Computed values

We ran HSE06-D3(BJ)//r²SCAN+rVV10 on the etch step F2(g) → F (on the site's neighbour H) + F (on the site's own Si), with the surface's Si-H parted, which frees HF (the first reaction of F2 near the Si-C back bond of (*C)3SiH) on hydrogen-terminated 4H-SiC(0001) with one Si-H bond per top-layer Si atom (0.98 nm² slab model) (remark: on the hexagonally stacked one of this polytype's two terraces) and found that its computed gap of the thin slab with its surface states (before the step) is 3.44 eV, its highest occupied level of the slab (before the step, relative to vacuum) is -6.51 eV, its lowest unoccupied level of the slab (before the step, relative to vacuum) is -3.07 eV and its computed gap of the thin slab with its surface states (with the products adsorbed) is 3.42 eV.
We ran ωB97M-V/SMD//B3LYP-D4 with no outer waters on WO2(OH)2(H2O)2 + C2H5NO2 = WO2(C2H4NO2)(OH)(H2O) + 2 H2O (aqueous) (ligand, in any protonation state: acetohydroxamate) (remark: not checked against measurements, and ωB97M-V/SMD's mean absolute error on binding constants is 8.1 log units) and found that its log10 of the equilibrium constant at 25 °C is 7.7 and its standard Gibbs energy of reaction at 25 °C is -43.7 kJ/mol.
When MoOI(ads) → MoO(ads) + I(ads) on hexagonal MoSi2(10-11) (Si termination) is calculated with RPBE//rev-vdW-DF2 (remark: this method puts whole depositions too far uphill; the surface itself rearranges), the reaction energy (each species adsorbed separately) is 0.37 eV.
We ran r²SCAN+rVV10 on the reaction Cl* + H* → HCl(g) (recombinative desorption) at neighbouring atoms of two dimers in one row (Ge-Cl and Ge-H) on H/Ge(001)-(2×1) (H on the remaining sites, one B at the other end of the first atom's dimer) (B without H, 2.56 nm² supercell) (remark: this method missed its lab check on barriers; no saddle was found) and found that its activation barrier is 2.22 eV.
When the gas-phase dissociative ionization e⁻ + B(SH)2 → B(SH) + SH⁺ + 2 e⁻ is calculated with r²SCAN-D4//ωB97X-D3(BJ) (remark: not checked against measurements), the thermochemical threshold energy at 0 K is 14.21 eV.
We ran r²SCAN+rVV10 on the reaction [C4H12NSi]* + Ru(tmm)(CO)3 → [C4H12NSi]Ru(tmm)(CO)2* + CO (Ru(tmm)(CO)3 = tricarbonyl(trimethylenemethane)ruthenium) at a full inhibitor layer of bis(dimethylamino)dimethylsilane (bound by SiMe2(NMe2)2 + H* → SiC4H12N* + C2H7N; 1.4 per nm²), less one molecule per cell, on Cu2O(100) slab with 5.6 bridge-bonded OH per nm² (native Cu oxide model) (slab cell with a surface area of 1.43 nm²) (remark: an unconfirmed saddle) and found that its reacting Ru-N distance at the transition state is 2.90 Å and its reacting Ru-C distance at the transition state is 2.67 Å.
We ran transition-state theory on r²SCAN+rVV10 on the reaction Si(nPr)(OMe)3 → Si(nPr)(OMe)2* + OMe* (Si(nPr)(OMe)3 = trimethoxy(propyl)silane) on clean (111) facet of Cu (1.48 nm² surface unit cell, gas-phase pressure of 10 Pa) (remark: this method missed its lab check on sticking probabilities) and found that its log10 of the prefactor of the reaction from the adsorbed state in s⁻¹ (250 °C) is 11.6 and its log10 of the rate constant of the reaction from the adsorbed state in s⁻¹ (250 °C) is 1.1.
When an ordered monolayer of the thiol C18H38S (R-SH → RS* + H*, R = octadecyl, H* on a surface anion) on adsorbate-free GaN(10-10) is calculated with rev-vdW-DF2 (remark: not checked against measurements; a small difference, which magnifies errors), the reaction energy per added molecule (on going from 2.43 to 3.04 per nm², negative if favourable) is -4.6 eV and the reaction energy per added molecule (on going from 3.04 to 4.06 per nm², negative if favourable) is -4.2 eV.
When H interstitial in a Pt(111)/monoclinic HfO2(010)/Pt(111) stack (1.7 Å from the outermost atomic plane of the electrode at interface 1, 9.4×10¹³ cm⁻²) is calculated with HSE06 hybrid DFT (remark: one site in one model; run without spin), the number of Bader electrons that the electrode gains from the defect is -0.25 and the Bader charge of the H atom is -0.26 e.
When gaseous CHI2 (name: diiodomethyl radical) is calculated with ωB97X-D3(BJ), the C-H distance is 1.079 Å, the C-I distance (center to ligand) is 2.026 Å, the H-C-I angle is 119 degrees and the I-C-I angle is 122 degrees.
We ran a collision-limit estimate on ωB97M-V//PBE0-D3(BJ) on the gas-phase reaction Mn(MeCp)(CO)3 → Mn(MeCp)(CO)2 + CO (remark: not checked against measurements; unsure, as CCSD(T) disagrees; a ground state's spin is unsure) and found that its log10 of an upper bound on the high-pressure rate constant in s⁻¹ (200 °C) is -0.8, its log10 of an upper bound on the high-pressure rate constant in s⁻¹ (300 °C) is 2.7 and its log10 of an upper bound on the high-pressure rate constant in s⁻¹ (400 °C) is 5.1.
We ran BEEF-vdW on rescaled rev-vdW-DF2 geometries on substitutional Ge on the Ta site 3.3 Å below the N-terminated ε-TaN(10-11) surface (remark: the same calculation in rev-vdW-DF2 missed its lab check on pure metals) and found that its substitution energy (Ge taken from solid Ge, Ta returned to solid Ta) is 3.93 eV.
When the band of the Al-F stretch of F bonded to Al (3 modes per cell) on AlN(0001), with three F for every four top Al atoms (A_cell = 1.0 nm²) is calculated with DFT (PBEsol) (remark: the slab has an unscreened polarization field), the harmonic wavenumber (intensity-weighted mean) is 792 cm-1.
When Al(C2H5)3F* decomposition to Al(C2H5)2F* + C2H5* on an Al-terminated γ-TiAl(110) slab is calculated with harmonic transition-state theory on RPBE//rev-vdW-DF2, the log10 of the forward rate constant in s⁻¹ (200 °C) is 2.7, the log10 of the forward rate constant in s⁻¹ (300 °C) is 4.3, the log10 of the forward rate constant in s⁻¹ (400 °C) is 5.4 and the log10 of the backward rate constant in s⁻¹ (300 °C, per site at unit coverages) is 3.4.
When a C atom (bonded to H and 2 C, and to Ir of the surface; one of 2 alike) of intact adsorbed MgCp2 on uncovered (111) face of iridium (surface concentration Γ = 0.98 nm⁻²) is calculated with r²SCAN+rVV10 (remark: partly dissociated, with a bond stretched by over 18%), the bond length C-H is 1.10 Å, the bond length C-C is 1.47 Å, the bond length C-Ir (to the surface) is 2.19 Å and the height above the adsorbate-free surface's top heavy atom is 2.3 Å.
When an O atom (neighbours Ga at 1.87 Å (which has 5 O), In at 2.09 Å (6 O), In at 2.19 Å (5 O)) in amorphous InGaZnO_x (In/Ga/Zn molar ratio 10/1/1) (no defects, quench #3, broadening = 1 eV, energy calibrated to expt. ZnO peak) is calculated with r²SCAN with a full core hole (remark: such values missed their lab check; a learned potential made the glass), the onset of the O K-edge absorption (where the cross-section reaches 0.25 Mb) is 531.68 eV, the centroid of the O K-edge absorption (over 528 to 548 eV) is 538.51 eV, the peak energy of the O K-edge absorption (1st of 2 peaks) is 534.3 eV and the peak energy of the O K-edge absorption (2nd of 2 peaks) is 539.2 eV.